A Te-site vacancy in beta-TeO<sub>2</sub> (at the chemical potential limit most favorable to the defect) was studied in r2SCAN+rVV10 with HSE06 band edges, where its defect formation energy at the valence band maximum (q = +2) equals 2.41 eV and its defect formation energy at the valence band maximum (q = -4) equals 10.39 eV.
Within HSE06, a (001)-oriented surface of BeZnSi<sub>2</sub>P<sub>4</sub> in I-4 (outermost layer half a plane of P, subsurface ZnSi, from the bulk band edges) is found to have an ionization potential of 6.23 eV.
A Sr-on-K substitution in K<sub>2</sub>UO<sub>4</sub> in I4/mmm (at the chemical potential limit most favorable to the defect) was studied in r2SCAN with HSE06 band edges, where its defect formation energy at the valence band maximum (q = +1) equals -2.43 eV and its defect formation energy at the valence band maximum (q = 0) equals 0.36 eV.
The complex formed by a C-on-B substitution and a C-on-B substitution in BN in F-43m was studied in HSE06 (remark: some electrons of C_B–C_B(-4) may be the host's own; C_B–C_B(-4) may not be converged), where its metastable (3-/4-) defect level above the top of the valence band equals 5.10 eV and its metastable (3-/4-) defect level below the bottom of the conduction band equals 0.69 eV.
Within CCSD(T) embedded in RPA+, P<sub>i</sub> diffusion in ordered zinc blende SiGe (q = -1) (remark: The region's orbitals weren't clearly set apart from the rest in both structures, so the two regions may not be alike; The program warned of embedding_orbital_count_uncertain) is found to have an E<sub>m</sub> (3D) of 0.62 eV.
Within r²SCAN, a (011)-oriented surface of LiSCN in Pnma (outermost layer S, subsurface Li) is found to have a surface formation energy of 0.09 J m⁻².
Interstitial O in KBePO4 in Pna21 was studied in r2SCAN with HSE06 band edges, where its zero-phonon transition energy for electron capture by the q = 0 defect equals 3.84 eV and its reorganization energy for electron capture by the q = 0 defect equals 4.47 eV.
A (100)-oriented surface of VSbO<sub>4</sub> in I4<sub>1</sub>md (outermost layer O, subsurface VSbO<sub>2</sub>) was studied in r²SCAN, where its outward displacement of the outermost O atoms relative to the slab centre equals -0.10 angstrom.